DFT-PBEsol run on InGa6N7 [R3, no. 146], neutral interstitial N, 28-site supercell finished: calculated widest DOS gap near the Fermi level EF = 0.944 eV, calculated energy gap between occupied and unoccupied states = 0.070 eV